1. defect chalcopyrite HgIn$_{2}$Te$_{4}$ (I-4): r²SCAN+rVV10 shifted to the HSE06 gap theoretical E$_{onset}$ − E$_{g}$ 0.06 eV, E$_{onset}$ (direct absorption, α = 10/μm) 2.25 eV, direct absorption coefficient at 589 nm 6.2 per μm, maximum theoretical PV efficiency for a 0.5-micrometer-thick absorber (direct absorption only) 30.7 %
2. C$_{12}$H$_{9}$Cl$_{4}$NO (P-1): r²SCAN+rVV10 number of 2p electrons per carbon atom in filled states 2.7, occupied C 2p band center relative to the valence band maximum -4.99 eV, number of 1s electrons per hydrogen atom in filled states 0.6, occupied H 1s band center relative to the valence band maximum -6.27 eV, number of 2p electrons per oxygen atom in filled states 4.7, occupied O 2p band center relative to the valence band maximum -4.96 eV
3. FeO$_{8}$S$_{2}$Tl (R-3): r²SCAN+U T$_{CW}$ -24 K
4. KCoMoS3 (P21/m): r²SCAN shifted to the HSE06 gap n (λ = 589 nm, E at 25° to a) 2.47, index of refraction for b-polarized light (589 nm) 3.78, principal index of refraction at λ = 589 nm with vibration direction 49° from c 4.26